{"formula": "Si(001)-2×1 surface without adsorbates", "case": "gain peak (mostly the Ge-H stretch of GeH bonded to three Si) in the infrared difference spectrum (after less before, reacting groups only, field normal to the surface, 20 cm-1 line width) of the step SiH3CH3(g) → SiH2CH3* + H* (at neighbouring atoms of two dimers in one row (bare Ge and bare Ge)), 2.4 nm² supercell", "xc": "r2SCAN+rVV10", "remark": "the product may have lower forms", "harmonic vibrational frequency [cm^-1]": 2055}
{"formula": "fluorinated α-Al2O3(0001), with 5.1 terminal F and 5.1 bridging F per nm²", "case": "recoil ejection of F from the surface, kick along the outward normal to the F atom, which has 1 F-Al bond to the surface and is outermost, 1.37 nm² cell at 0 K", "xc": "r2SCAN molecular dynamics", "remark": "not checked against measurements; from the kinematics of one elastic head-on hit from behind, so not a sputtering threshold", "minimum incident He ion energy to reach the recoil threshold [eV]": 13.9, "minimum incident Ne ion energy to reach the recoil threshold [eV]": 8.02, "minimum incident Ar ion energy to reach the recoil threshold [eV]": 9.17, "minimum incident Kr ion energy to reach the recoil threshold [eV]": 13.3, "minimum incident Xe ion energy to reach the recoil threshold [eV]": 18.1, "critical electron-beam energy for recoil ejection [keV]": 65.2}
{"formula": "monoclinic (P21/c) Hf0.5Zr0.5O2 where La occupies 3.12% of the cation sites and F occupies 1.56% of the anion sites", "case": "fully relaxed, single Zr16Hf15LaO63F SQS", "xc": "r2SCAN+rVV10", "density [g/cm^3]": 7.855, "effective polar phonon wavenumber [cm^-1]": 341}
{"formula": "bare (110) face of tungsten", "case": "tetrakis(tert-butoxo)hafnium adsorbed on a full inhibitor layer of 3-hexyne (bound by hexyne → C6H9* + ½ H2; 3.4 per nm²), 1.48 nm² surface unit cell", "xc": "transition-state theory on r2SCAN+rVV10", "remark": "not checked against measurements; with estimated vibrations", "log10(k_des/s⁻¹) for molecular desorption at 150 °C": 11.9}
{"formula": "Si3Ge in the P-4m2 structure with 6.25% substitution of Ge by Bi (7.5×10²⁰ cm⁻³)", "case": "chemically ordered alloy, periodic neutral impurities, r2SCAN lattice of the undoped host, spin-orbit coupling neglected", "xc": "TASK on r2SCAN geometries", "remark": "the same calculation in HSE06 missed its lab check", "calculated Eg(doped) − Eg(undoped), taken between host-like band edges [eV]": -0.226}
{"formula": "equilibrium in water between reactants [CrO3(OH)]⁻ + Cl⁻ + H⁺ and products [CrO3Cl]⁻ + H2O", "xc": "ωB97M-V/SMD//B3LYP-D4 with 12 explicit outer waters plus a DLPNO-CCSD(T) correction found without them", "remark": "not checked against measurements, and ωB97M-V/SMD's mean absolute error on binding constants is 1.8 log units; a large T1 diagnostic", "logarithm of the equilibrium constant (log_10 K) at 25 °C": 2.5}
{"formula": "α-cristobalite SiO2(101) surface with 4.9 single silanol groups per nm²", "case": "band of the Si-O stretch of OH bonded to Si (mixed with the motion of the slab's own bonds; the lower in wavenumber of 2 such; one mode per cell) at the reacting site after the step O-H* + Hf(MeCp)2Me(OMe) → O-Hf(MeCp)2(OMe)* + CH4, 1.6 nm² supercell", "xc": "GGA-PBEsol", "remark": "not checked against measurements; the product may have lower forms", "per-cell infrared absorption intensity for light polarized normal to the surface [km/mol]": 71}
{"formula": "the reaction cyclo[CH(O)CH2CH2CHCHCH2CH2CH]* + O* → cyclo[CCH2CH2CH(O)CHCH2CH2CH]* + OH* on Rh(211)", "xc": "optB88-vdW//rev-vdW-DF2", "remark": "not checked against measurements", "ΔE of reaction with adsorbates at infinite separation [eV]": -0.36}
{"formula": "CH3N(C)CH3 adsorbate on Ru(0001)", "xc": "r2SCAN+rVV10//rev-vdW-DF2", "remark": "the same calculation in rev-vdW-DF2 missed its lab check", "formation energy referenced to gas-phase CH4, NH3 and H2 [eV]": 2.09}
{"formula": "surface step SiH3OC(CH3)(CHC(CH3)(O))* → SiH2OC(CH3)(CHC(CH3)(O))* + H* on the Si-terminated NiSi2(111) surface", "xc": "harmonic transition-state theory on rev-vdW-DF2", "remark": "this method missed its lab check on barriers", "lg(k_rev/s⁻¹) at 300 °C, site-normalised, unit coverages": 1.3, "log10 of the reactive sticking coefficient at 300 °C": 0.0}
{"formula": "adsorbate-free Mo (110) facet", "case": "surface Mo atom (bonded to 10 Mo, and to C and Co of the adsorbate; level with the adsorbate-free surface's top heavy atom) beside the adsorbed product of the step CoCp(CO)2 → Co(C5H5)(CO)* + CO*, 0.89 nm⁻² coverage", "xc": "r2SCAN+rVV10", "remark": "the product may have lower forms", "shortest Mo-Mo bond distance [angstrom]": 2.60, "longest Mo–Mo bond length [angstrom]": 3.28, "bond length between surface Mo and adsorbate C [angstrom]": 2.28, "bond length between surface Mo and adsorbate Co [angstrom]": 2.43}
{"formula": "amorphous-phase InGaZnO4", "case": "O atom (neighbours In at 2.13 Å (which has 5 O), Ga at 2.17 Å (5 O), In at 2.21 Å (5 O), In at 2.25 Å (6 O); 2.35 Å from the defect) at an O vacancy (charge +2; the missing O was bonded to 3 In and 1 Zn; nearest metals In at 2.2 Å, In at 2.4 Å, Zn at 2.5 Å, In at 2.5 Å and Zn at 3.1 Å)", "xc": "r2SCAN with a full core hole", "remark": "such values missed their lab check; a learned potential made the glass", "O K-edge XAS onset shift vs. the same atom in the defect-free structure [eV]": -0.43, "ΔE_centroid (O K-edge XAS, relative to the same atom without the defect) [eV]": -0.51}
{"formula": "the reaction SiHI* → SiH* + I* on Si-terminated TaSi2(10-12)", "xc": "harmonic transition-state theory on optB88-vdW//rev-vdW-DF2", "remark": "the same calculation in rev-vdW-DF2 missed its lab check on barriers", "log10 of the forward rate constant in s⁻¹ at 200 °C": 8.1, "log10 of the forward rate constant in s⁻¹ at 300 °C": 8.9, "log10 of the forward rate constant in s⁻¹ at 400 °C": 9.4}
{"formula": "gas-phase dissociative ionization e⁻ + InMe2(NHtBu) → InMe(NHtBu) + CH3⁺ + 2 e⁻", "xc": "PBE0-D3(BJ)//ωB97X-D3(BJ)", "remark": "not checked against measurements", "thermochemical reaction threshold ΔE(0 K) [eV]": 12.62}
{"formula": "HfO2(-111) (monoclinic, hydroxylated, 2.3 terminal OH nm⁻² + 2.3 bridging OH nm⁻²)", "case": "O atom (bonded to Mo, and to Hf of the surface) of intact adsorbed MoO2Cl2, 0.76 nm⁻² coverage", "xc": "r2SCAN+rVV10", "oxygen–molybdenum bond length [angstrom]": 1.75, "r(O_ads–Hf_surf) [angstrom]": 2.17, "perpendicular height above the outermost heavy atom of the adsorbate-free substrate [angstrom]": 0.4}
{"formula": "gas-phase dissociative ionization e⁻ + AlCl2(OEt) → AlCl2 + OEt⁺ (rearranged) + 2 e⁻", "xc": "B2GP-PLYP-D3(BJ)//ωB97X-D3(BJ)", "remark": "not checked against measurements", "thermochemical reaction threshold ΔE(0 K) [eV]": 11.14}
{"formula": "the second transition state in the aqueous cleavage of the Si-N bond of Si(OPO(OH)2)(OH)2-NHSiH3 (a cluster model of nitride in phosphoric acid) by HF with H3O⁺", "case": "3 further explicit waters, etchant at 1 mol/L, its parts already together, associative path; at this point: Si-N breaks", "xc": "B3LYP-D4/C-PCM", "length of the Si–N bond to the leaving group [angstrom]": 2.578, "imaginary frequency magnitude [cm^-1]": 118}
{"formula": "amorphous form of AlOF", "case": "ligand transfer F* + SiHCl(CH3)2 → Cl* + SiHF(CH3)2, which hands Cl to a top Al atom (originally bonded to 4 F and 2 O), surface unit cell of 1.39 nm²", "xc": "rev-vdW-DF2//r2SCAN+rVV10", "remark": "not checked against measurements; one site of one small amorphous model; the starting site has a lower form", "E_ads before reaction (negative = bound) [eV]": -0.70, "reaction energy ΔE = E(separated products) − E(separated reactants) [eV]": -0.04, "reaction energy with products still adsorbed, relative to the separated reactants [eV]": -1.04, "E_des of the gaseous product [eV]": 1.00}
{"formula": "Mo on W's site beside an adatom of H in free-standing monolayer 2H-WS2", "xc": "HSE", "remark": "such sites, shapes and spins missed their lab check", "μ_spin, net, at charge 0 [μB]": 1, "d_min(Mo–S) in charge state 0 [angstrom]": 2.38, "net atomic charge of Mo from Bader analysis, charge state 0 [e]": 1.22, "d_min(H–S) in charge state 0 [angstrom]": 1.38, "z(H) − z(outer atomic plane), charge state q = 0 [angstrom]": 1.09, "net atomic charge of H from Bader analysis, charge state 0 [e]": 0.03}
{"formula": "β-Si3N4(0001) surface terminated with 6.0 NH2 and 6.0 NH per nm²", "case": "band of the bend of CH bonded to two C and Hf (mixed with the C-C stretch of CH bonded to two C and Hf; the 2nd highest in wavenumber of 5 such; 2 modes per cell) at the reacting site after the step N-H* + HfCp(NMe2)3 → N-Hf(C5H5)(NMe2)2* + HNMe2, 1.5 nm² supercell", "xc": "GGA-PBEsol", "remark": "such values missed their lab check in r2SCAN+rVV10; the product may have lower forms", "intensity-weighted average harmonic wavenumber [cm^-1]": 1041}
{"formula": "bond scission of adsorbed CH3I that gives CH3* and I* on cobalt (0001)", "xc": "r2SCAN+rVV10//rev-vdW-DF2", "remark": "the same calculation in rev-vdW-DF2 missed its lab check", "Ea from the adsorbed reactant [eV]": 0.25, "TS energy vs. gas-phase reactant [eV]": -0.82}
{"formula": "NH3 adsorbate on Ir(211)", "xc": "detailed balance with unit sticking on RPBE//rev-vdW-DF2", "remark": "the same calculation in rev-vdW-DF2 missed its lab check on binding energies", "log10 of the desorption rate constant in s⁻¹ at 200 °C": 6.4, "log10 of the desorption rate constant in s⁻¹ at 300 °C": 7.9, "log10 of the desorption rate constant in s⁻¹ at 400 °C": 9.0}
{"formula": "gas-phase reaction WF4Cl2 → WF4Cl + Cl", "xc": "a collision-limit estimate on PBE0-D3(BJ)", "remark": "not checked against measurements", "common logarithm of an upper bound on the high-pressure-limit rate constant in s⁻¹ at 200 °C": -13.8, "common logarithm of an upper bound on the high-pressure-limit rate constant in s⁻¹ at 300 °C": -8.3, "common logarithm of an upper bound on the high-pressure-limit rate constant in s⁻¹ at 400 °C": -4.4}
{"formula": "amorphous Ga-Zn oxide (Ga:Zn = 1:5)", "case": "Zn atom (neighbours O at 1.94, 1.96, 1.99 and 2.11 Å; nearest metal Zn at 2.89 Å; 3.43 Å from the defect) at interstitial H (charge 0; as H on metal; nearest metals Zn at 1.7 Å, Zn at 1.7 Å, Ga at 2.9 Å, Zn at 3.0 Å and Zn at 3.1 Å)", "xc": "HSE06 on r2SCAN geometries", "remark": "a learned potential made the glass; the structure isn't a minimum in HSE06; this form is never the stable one in HSE06", "s-orbital spin population in the atom's PAW sphere [electrons]": -0.002, "p component of the local spin magnetization in the PAW sphere [electrons]": -0.001, "d-orbital spin population in the atom's PAW sphere [electrons]": 0.005}
{"formula": "amorphous InGaZnO_x (In/Ga/Zn molar ratio 3/1/1)", "case": "O atom (bonded to 2 In, 1 Ga and 1 Zn; 3.55 Å from the defect) at an O vacancy (charge +2; the missing O was bonded to 2 In, 1 Ga and 1 Zn; nearest metals Zn at 2.1 Å, In at 2.4 Å, Ga at 2.5 Å, In at 2.7 Å and Zn at 3.3 Å)", "xc": "r²SCAN", "remark": "not checked against measurements; a learned potential made the glass; includes a lasting rearrangement of the glass; without the cell's charged background, about 0.2 eV higher per unit of positive charge; with the core hole its sign may differ", "O 1s XPS binding energy shift (initial-state approximation) referenced to the mean of all O sites in the defect-free film [eV]": -0.31, "change in the atom's initial-state O 1s binding energy on introducing the defect [eV]": -0.18}
{"formula": "BaCu8P4", "sg": "I4/m", "case": "at the r2SCAN equilibrium geometry", "xc": "r2SCAN+SOC + Boltzmann transport with a constant mean free path", "remark": "the same calculation in r2SCAN missed its lab check; so anisotropic that a polycrystal's value can lie far from the mean", "Hall carrier concentration nH at 295 K (from the magnitude of the mean RH) [×10²² cm⁻³]": 1.68, "Hall-effect mobility at 295 K per nm of carrier mean free path [cm²/(V s)]": 1.74}
{"formula": "Zr-doped 2H-WSe2 monolayer (free-standing) with Zr replacing W and a neighbouring adsorbed H atom", "xc": "HSE", "remark": "the same atoms are lower as another defect; such sites, shapes and spins missed their lab check", "d_min(Zr–H) in charge state 0 [angstrom]": 2.04, "net atomic charge of Zr from Bader analysis, charge state 0 [e]": 1.75, "d_min(H–Se) in charge state 0 [angstrom]": 1.59, "net atomic charge of H from Bader analysis, charge state 0 [e]": -0.09, "μ_spin, net, at charge -1 [μB]": 0.0, "d_min(Zr–H) in charge state -1 [angstrom]": 2.02}
{"formula": "gaseous MoCl3Br2", "case": "name: dibromotrichloromolybdenum", "xc": "ωB97M-V//ωB97X-D3(BJ)", "Mo 4d character of the orbital vacated on vertical ionization [%]": 62, "Cl 3p character of the orbital vacated on vertical ionization [%]": 21, "Br 4p character of the orbital vacated on vertical ionization [%]": 15, "RMS radius of the orbital vacated by vertical ionization [angstrom]": 1.7}
{"formula": "bare rutile TiO2(110)", "case": "ordered monolayer of the thiol C18H38S (R-SH → RS* + H*, R = octadecyl, H* on a surface anion)", "xc": "rev-vdW-DF2", "remark": "not checked against measurements; sensitive to the slab's thickness; a small difference, which magnifies errors; at one density or more, protons moved, so the layer isn't quite the equation's product", "energy change per molecule added on taking the packing density from 2.61 to 3.49 per nm² (negative if energy is released) [eV]": -2.3}
{"formula": "the aqueous cleavage of the Ge-H bond of GeF3-H by F⁻", "case": "3 further explicit waters, etchant at 1 mol/L, associative path", "xc": "DLPNO-CCSD(T)/CBS//B3LYP-D4 plus ωB97M-V/SMD solvation", "remark": "this method missed its lab check", "relative Gibbs energy of the pre-reactive complex (25 °C, separated reactants as zero) [kJ/mol]": 32.6, "G(adduct intermediate) − G(separated reactants) at 25 °C [kJ/mol]": -6.2, "Gibbs energy of the second transition state relative to the separated reactants (Ge-F forms, Ge-H breaks and 3 H transfers, 25 °C) [kJ/mol]": 98.0, "Gibbs free energy change from the separated reactants to the product complex at 25 °C [kJ/mol]": -34.8}
{"formula": "defect-pyrochlore AgTaO3", "case": "stress-free", "xc": "DFT-LDA", "remark": "not checked against measurements; the defect-pyrochlore cell's phonons weren't tested", "energy above the perovskite phase [meV per formula unit]": 431.7}
{"formula": "a-Al2O3/a-InGaZnO4 interface with a nearby oxygen vacancy", "case": "2.4 Å into the amorphous InGaZnO4 from interface 1, total charge +1, reaction: H in the O vacancy → the vacancy + H on a nearby anion", "xc": "HISS", "remark": "one path at one site in one model; the products have a lower arrangement; not checked against measurements", "backward barrier [eV]": 1.38}